{"compound": "reaction H2* → 2 H* on Ru(0001) precovered with 1.3 dmbd per nm²", "system": "1.59 nm² cell, dmbd: 2,3-dimethylbutadiene", "method": "RPBE//rev-vdW-DF2", "remark": "the clean surface's cell may differ in width; the top lies below the separated reactants or products", "energy of the transition state less that on the clean surface, both relative to the gas [eV]": 0.02}